crystal; space group; functional; remark; magnetization M [μB/atom]
Ti2Pt3; Cmcm; r²SCAN; -; 0.00
TiGeO₃; #148; r2SCAN+U+rVV10; -; 0.00
O1-NiO₂; #164; r2SCAN+U+rVV10; -; 0.00
HfIn; #123; r2SCAN+rVV10; -; 0.00
NdYCl3; C2/m; r2SCAN+rVV10; 4f moments left out; 0.00
BaCuSF; P4/nmm; HSE06; -; 0.00
CuIn₃P₂Te₂; #115; r2SCAN+rVV10; -; 0.00
tetragonal PbTiO₃; -; r2SCAN+rVV10; -; 0.00
Cu2MgIn2S5; C2221; r²SCAN; -; 0.00
ErCu₃S₃; #148; r²SCAN; 4f moments left out; 0.00
TlTa3O9; P21/m; r²SCAN; -; 0.00
Ge(OH)Cl; C2/m; r2SCAN+rVV10; -; 0.00